Task: estimate the r2SCAN+rVV10 result for BiNaSe₂ (No. 166).
Answer: ΔHf -0.9 eV atom⁻¹

Q: What does r²SCAN give for AlPt₃Fe₂ (No. 47)?
A: The ΔHf is -0.6 eV atom⁻¹.